{"compound": "cubic Ag3Pt (311) surface", "space_group": "Pm-3m, cubic", "system": "3.6 Å film", "method": "DFT-HSE06", "remark": "doubtful: it includes the strain energy of another functional's geometry", "surface energy [J/m2]": 1.15}
{"compound": "NbW4Mo", "space_group": "Amm2", "system": "Ta substituting for Nb, 1 in 6", "method": "r2SCAN+SOC", "mean density of states in a window of roughly ±0.4 eV centred on EF [states/eV per atom]": 0.390}